First-principles data

[LAK with a full core hole on r2SCAN geometries] amorphous InGaZnO4 of low density (5.24 g/cm³), O atom (neighbours Ga at 1.80 Å (which has 4 O), Zn at 1.92 Å (4 O), Zn at 1.94 Å (2 O); 2.68 Å from the defect) at an O vacancy (charge 0; the missing O was bonded to 1 Ga and 2 Zn; nearest metals Zn at 1.4 Å, Zn at 1.6 Å, Ga at 1.6 Å, Zn at 3.5 Å and Ga at 3.6 Å) (remark: such values missed their lab check; a learned potential made the glass): shift of the onset of the O K-edge absorption (relative to the same atom without the defect) = -0.11 eV, shift of the centroid of the O K-edge absorption (relative to the same atom without the defect) = 0.10 eV